r²SCAN gives Bi2Ni in P-3m1, no. 164 a total magnetic moment per atom of 0.0 μB/atom.